Calculations on substitutional In on Si site 1 (1 Ti and 4 Si neighbors) in layer 1 of the a-Ti0.50Si0.50/Si interface (sample 10) with a tunnelling model on r²SCAN (VASP, relaxed) yield a log10 of the specific contact resistivity in Ω·cm² of -8.64.
With r²SCAN (Psi4), we obtain for the insertion of AlCl into H3Si-SiH3 an insertion TS energy relative to isolated reactants of 102.95 kJ mol⁻¹, an E(products) − E(reactants) of -81.41 kJ mol⁻¹ and a singlet-triplet energy gap ΔEST of the attacker of 251.23 kJ mol⁻¹.
Calculations on a Σ7 twist (0001) grain boundary in Ru with O in hole 1 with r²SCAN (CP2K, on a learned potential's structure) yield a specific grain boundary resistance of 0.6077 fΩ m².
Calculations on Si hopping along O-Si⁴⁺-O at a Si(111)/SiO2 interface, model A (around 19: Si-O-Si 140° and 130°) with PET-MAD (a learned potential) yield a formation energy E_f relative to the atom in bulk crystalline Si of 4.20 eV and a final-state energy relative to the initial state of the hop of 0.0747 eV.
With r²SCAN (our DFT code, unrelaxed), we obtain for selenium incorporated in the film on the silicon site surrounded by 2 titanium and 3 silicon atoms (site 3) in sample 18 of silicon contacted with amorphous Ti0.50Si0.50 a ΔE_seg (bulk reference) of -1.60 eV and an n-SBH change of -0.468 eV.
With r²SCAN (VASP, relaxed), we obtain for sulfur incorporated on the silicon site surrounded by 2 Ti, 2 Ge and 1 Si (plane 1, site 1) in sample 10 of Si0.5Ge0.5 contacted with amorphous Ti0.50(Si,Ge)0.50 a ΔE_seg (bulk reference) of -2.74 eV, an n-SBH change of -0.0133 eV and a volume expansion caused by the dopant of -2.46 Å^3.
Calculations on S for Si in plane 2 (site 1, with 4 Si as neighbours) at a contact of amorphous Ti0.50Si0.50 on Si, sample 14 with a tunnelling model on r²SCAN (our DFT code, on VASP's structure) yield a log10 of the specific contact resistivity in Ω·cm² of -9.27.
Calculations on a Σ17(530) grain boundary in W with Cl in hole 1 and Cl in hole 3 and its tight atom taken out with PET-MAD (a learned potential) yield a mean segregation energy ΔE_seg per point defect of -3.60 eV, an interfacial energy of the grain boundary of -1.70 J/m² and an excess volume per unit area of 1.78 angstrom.
Calculations on CF(OH) insertion into H3Si-SiH3 with CCSD(T) (PySCF, jul-cc-pV(D+d)Z) yield an insertion TS energy relative to isolated reactants of 80.99 kJ mol⁻¹, an E(products) − E(reactants) of -162.62 kJ mol⁻¹ and a singlet-triplet energy gap ΔEST of the attacker of 228.83 kJ mol⁻¹.
With PET-MAD (a learned potential, repeats: 2x2x1), we obtain for the interfacial P jump in Si(110)/SiO2 (model C, O-Si⁴⁺-O route around site 4, ∠Si-O-Si 129°/130°, strain ε = -6.0%) a formation energy E_f relative to the atom in bulk crystalline Si of 5.05 eV and a final-state energy relative to the initial state of the hop of -0.612 eV.
With r²SCAN (VASP), we obtain for O2 on Al(111) at an oxygen coverage of 3/4 ML an energy barrier for O2 dissociation of 0.00 eV, an E_ads(O2, dissociative) of -11.1 eV and a work function of the surface without the incoming O2 of 4.49 eV.
Calculations on the F3Si-OH + HF + H2O reaction with ωB97M-V (Psi4, def2-TZVPD) yield a reaction barrier height ΔE‡ of -0.163 eV and an energy of products relative to reactants of -0.298 eV.
Calculations on a Σ3(112) grain boundary in Mo with O in hole 3 and O for its tight atom with PET-MAD (a learned potential) yield a mean segregation energy ΔE_seg per point defect of -2.06 eV, an interfacial energy of the grain boundary of -4.84 J/m² and an excess volume per unit area of 1.07 angstrom.
With PET-MAD (a learned potential), we obtain for O-to-O hopping of Te around Si⁴⁺ in model A of the Si(001)–SiO2 interface (site 29, Si–O–Si = 148° and 165°) a formation energy E_f relative to the atom in bulk crystalline Si of 1.38 eV and an activation barrier Ea for the diffusion jump of 3.25 eV.
Calculations on O hopping along Si⁰-Si³⁺-O at a Si(111)/SiO2 interface, model E (entry 33: Si-Si 2.43 Å, Si-O-Si 131°) with r²SCAN (CP2K, on a learned potential's structure) yield a final-state energy relative to the initial state of the hop of 6.50 eV and an activation barrier Ea for the diffusion jump of 6.66 eV.
Calculations on oxygen on Ti(0001) with r²SCAN (our DFT code, free layers: 2, k points: 12, layers: 4) yield an O adatom adsorption energy (1/4 ML) of -6.39 eV and an out-of-plane O vibration frequency at 1/4 monolayer of 473 cm^-1.